Simulation summary

Compound  Symmetry  Case  Theory  Net spin moment of the cell [μB]  Largest spin moment on one atom [μB]
MnSb2O6  P-31m  neutral Mn-on-Sb antisite, 27-atom cell  r2SCAN+rVV10  17  4.375